First-principles data

| crystal | symmetry | method | shortest bond length from As to its first coordination sphere [Å] | longest As–neighbour distance in the first coordination sphere [Å] |
|---|---|---|---|---|
| ordered Ta0.25Nb0.75As0.5P0.5 | #8 | GGA-PBE | 2.614 | 2.646 |
| B2NAs | Pm | r²SCAN | 1.933 | 2.287 |
| Co2SbAsS2 | P21 | GGA-PBE | 2.387 | 2.412 |
| NbMo3As4 | Pm | GGA-PBEsol | 2.500 | 2.975 |
| ordered InP0.2As0.4Sb0.4 | #8 | GGA-PBEsol | 2.624 | 2.661 |
| Al2In6N7As | #8 | GGA-PBE | 2.497 | 2.568 |
| arsenopyrite (iron arsenide sulfide) | - | GGA-PBEsol | 2.347 | 2.384 |
| ordered In0.5Al0.5As0.5Sb0.5 | #6 | r²SCAN | 2.477 | 2.701 |
| Ga4AsSb3 | Cm | r²SCAN | 2.467 | 2.537 |
| Ga3PAs2 | #8 | GGA-PBE | 2.454 | 2.500 |
| In6PAs5 | #6 | r²SCAN | 2.632 | 2.656 |
| ordered In0.5Ga0.5P0.5As0.5 | #8 | GGA-PBE | 2.458 | 2.654 |
| AlIn5As6 | Cm | GGA-PBEsol | 2.478 | 2.648 |
| Ga2Al2N3As | Cm | GGA-PBE | 2.292 | 2.307 |
| ordered GaP0.5As0.25Sb0.25 | #8 | GGA-PBE | 2.440 | 2.512 |
| Sb2AsPF | C2/m | PBE+D3(BJ) | 2.472 | 2.718 |